Calculated properties

## (2×2)-O/Ru(0001) (0.25 ML, hcp hollow), N atom (bonded to H, and to 3 Ru of the surface) of intact adsorbed NH, coverage = 0.99/nm2
r2SCAN on r2SCAN+rVV10 geometries results
Bader charge of N (ground state): -1.04 e
Bader charge of N (with the core hole, counting its charge): -1.11 e
adsorbate's gain of Bader electrons with the core hole (which overstates the charge transfer): 0.89

## ordered In₀.₂₅Al₀.₇₅P (P-43m), Mn substitutional on Al (Mn_Al), ordered alloy, elemental reference states for all atomic chemical potentials
r2SCAN with HSE06 band edges results
remark: not checked against measurements
formation energy with Fermi level in mid gap: 1.04 eV
most stable charge with Fermi level in mid gap: -1 e

## V_O defect in the interface region of Al₂SiO₅ on GaN(0001), 4.0 Å into the amorphous Al2SiO5 from interface 1, the Ga face, (0001), of GaN against Al2SiO5, at a site bonded to 2 Al + 1 Si, Fermi level at the VBM of GaN, against O2 molecules
HSE06 results
remark: one site in one model; a nearby site is lower; a lower state of another sort isn't counted; includes a wider rearrangement of the stack; a lower structure may be missing; not checked against measurements
formation energy (charge +2): 0.45 eV

## niobium silicide NbSi₂ (P6₂22), Pt diffusing by the vacancy mechanism, occupying the Nb lattice site, associated with a missing Nb atom
optB86b-vdW on r2SCAN geometries results
remark: not checked against measurements
solute-vacancy binding energy (positive if they attract): 0.36 eV

## amorphous gallium-zinc oxide (2:1 Ga:Zn), O atom (bonded to 3 Ga; 2.55 Å from the defect) at an O vacancy holding one H (charge -1; as H on metal; the missing O was bonded to 2 Ga and 1 Zn; nearest metals Zn at 1.8 Å, Ga at 1.8 Å, Ga at 2.4 Å, Ga at 3.0 Å and Ga at 3.2 Å)
HSE06 on r2SCAN geometries results
remark: such values missed their lab check; a learned potential made the glass; it may ionize in a larger cell; metals trap two of the electrons
quadrupole coupling C_Q of ¹⁷O: 4.22 MHz

## SiO₂/Si(001) stack compressed biaxially by 1.5%, O atom (bonded to 2 Si at 1.59 Å with an angle of 164°; 5.7 Å from the defect's centre; 5.9 Å into the amorphous SiO2 from the other interface) at interstitial H (charge +1; 4.8 Å into the amorphous SiO2 from the interface) in a stack
r2SCAN ΔSCF on HSE06 geometries results
remark: atoms' shifts narrowly missed their lab check; one small model of the interface
core-level O 1s binding-energy shift (relative to the same atom without the defect): 0.57 eV

## cyclic CH₂CH₂CH₂CHCH adsorbed on the Pt(111) surface
rev-vdW-DF2 results
remark: this method missed its lab check
adsorption energy (negative if bound): -1.68 eV
formation energy (against CH4(g) and H2(g)): 3.12 eV

## Si dangling bond with three Si back-bonds in the near-interface region of Si(001) covered by HfO₂, 0.7 Å into the Si from interface 2, the lower (001) face of Si against HfO2, total charge -1, reaction: Si-H → H in one of that atom's back bonds
HSE06 + transition-state theory with a kT/h prefactor results
remark: one path at one site in one model; a carrier stays in the bands, so the reacting atoms have another charge; this method missed its lab check
log10 of the zero-point-corrected forward rate per second (at 125 °C): -5.6
log10 of the zero-point-corrected forward rate per second (at 400 °C): 2.2
log10 of the zero-point-corrected reverse rate per second (at 125 °C): 6.0
log10 of the zero-point-corrected reverse rate per second (at 400 °C): 9.1

## SiO₂/4H-SiC structure with polar interfaces, O atom (bonded to 2 Si at 1.61 to 1.62 Å with an angle of 156°; 3.1 Å from the defect's centre; 2.0 Å into the amorphous SiO2 from the interface at the C face (000-1) of 4H-SiC) at a C dangling bond (backed by three Si) with P in place of the C (charge 0; 0.3 Å into the 4H-SiC from the interface at the C face (000-1) of 4H-SiC) in a stack
r2SCAN ΔSCF on HSE06 geometries results
remark: atoms' shifts narrowly missed their lab check; one small model of the interface
core-level O 1s binding-energy shift (relative to the same atom without the defect): -0.19 eV

## reconstructed hydroxylated tetragonal SrTiO₃(001), SrO-terminated, with OH bridging two Sr and lattice OH, after replacing 6.6 OH per nm² by Cl, reaction OH(surface) + HCl(g) → Cl(surface) + H2O(g), 1.21 nm² slab cell
HSE06//r2SCAN+rVV10 results
remark: not checked against measurements; a rebuilt layer, which a real surface needn't reach
mean reaction energy (from zero up to this coverage): -0.74 eV
mean reaction energy (from 5.0 per nm² up to this coverage): -0.52 eV

## bare (110) surface of RuAl, ordered monolayer of the alcohol C18H38O (R-OH → RO* + ½ H2, R = octadecyl), surface density 5.32 molecules per nm², 2 in each cell
BEEF-vdW on rev-vdW-DF2 geometries results
remark: this kind of calculation missed its lab check; r2SCAN+rVV10's magnetism here may be an artefact; such changes were mostly too negative
change in work function on coating: -2.12 eV

## wurtzite GaN (P63mc), Mn on Ga's site next to Zn on Ga's site, charge -1, spin 2, about Cs symmetry, nucleus: Zn with 4 N at 2.02 to 2.09 Å, part of the defect, 3.11 Å from the atom with the most spin
DD-PBE0 on HSE06 geometries results
quadrupole coupling eQVzz/h of ⁶⁷Zn: 9.75 MHz
net spin on the atom (in its Voronoi cell): 0.001 electrons